Calculated properties

| crystal | space group | theory | wavenumber of the highest-lying longitudinal polar phonon [cm-1] |
|---|---|---|---|
| rhombohedral sodium erbium oxide (NaErO2) | R-3m, rhombohedral | r²SCAN | 563 |
| triclinic sodium pyrosulphate (Na2S2O7) | P-1, triclinic | r²SCAN | 1348 |
| CaAl2O4 | P21 | r²SCAN | 941 |
| tetragonal ZnLaPO | P4/nmm, tetragonal | r²SCAN | 547 |
| cubic Sn2Ca6NF | Fm-3m, cubic | r²SCAN | 452 |
| trigonal CsK2HoP2O8 | P-3m1, trigonal | r²SCAN | 1170 |
| LaMg2TaN4 | Pmn21 | r²SCAN | 844 |
| rhombohedral sodium barium tantalum oxide (NaBa3TaO6) | R-3c, rhombohedral | r²SCAN | 602 |
| tetragonal cobalt manganese sulfide (CoMnS2) | P-4m2, tetragonal | r²SCAN+U+rVV10 and HSE06 | 354 |
| Sr2Ti6O11N2 | Cm | r²SCAN | 1039 |
| Ba3MoO6 | C2/m | r²SCAN | 675 |
| orthorhombic strontium calcium manganese selenide (SrCaMnSe3) | Cmcm, orthorhombic | r²SCAN+rVV10 and HSE06 | 269 |
| trigonal strontium magnesium nitride (SrMg2N2) | P-3m1, trigonal | r²SCAN | 604 |
| cubic PtGeTe | P213, cubic | r²SCAN | 226 |
| rhombohedral lanthanum gallium oxide | R-3c, rhombohedral | r²SCAN | 661 |
| orthorhombic BaSeS | Cmcm, orthorhombic | r²SCAN and r²SCAN+rVV10 | 387 |
| orthorhombic sodium silver molybdenum oxide (NaAgMoO4) | Pnma, orthorhombic | r²SCAN | 904 |
| orthorhombic NaH2PO4·2H2O | P212121, orthorhombic | r²SCAN | 3721 |
| rhombohedral lanthanum chromium borate (LaCr3(BO3)4) | R32, rhombohedral | r²SCAN+U and HSE06 | 1451 |
| orthorhombic Cu3O6As | Cmc21, orthorhombic | r²SCAN and HSE06 | 904 |
| orthorhombic gallium(III) fluoride (GaF3) | Cmcm, orthorhombic | r²SCAN | 661 |
| monoclinic barium silver niobium oxide (Ba3AgNb2O9) | C2/m, monoclinic | r²SCAN and HSE06 | 812 |
| orthorhombic caesium aluminium hydride | - | r²SCAN | 1807 |
| monoclinic barium magnesium aluminum nitride (BaMg2Al2N4) | Cm, monoclinic | r²SCAN | 775 |